Q: What does DFT-PBEsol give for Rh(Fe) in hcp Fe (site fraction 1/36) (remark: doubtful: the cells may be in different spin or electronic states, so their differences needn't come from the stated change)?
A: The net spin moment of the cell is 0.863 μB.

Q: What does DFT-r2SCAN give for V(Sc) (q = 0) in ScAsO3 (#160) (cell size N_atoms = 35)?
A: The net spin moment of the cell is 1 μB and the largest spin moment on one atom is 0.133 μB.

Task: estimate the DFT-r2SCAN result for a neutral Al vacancy (site 1 of 5) in GaAl5N4P2 (P3m1) (36-atom cell) (remark: doubtful: the moment doesn't fit the electron count, so bands are partly filled on this k-mesh).
Answer: net spin moment of the cell 1.24 μB and largest spin moment on one atom 0.268 μB

Q: What does DFT-PBEsol give for P(O) (site 1 of 2) in Pb2SeO4F2 (#15) (site fraction 1/16)?
A: The net spin moment of the cell is 1 μB and the largest spin moment on one atom is 0.419 μB.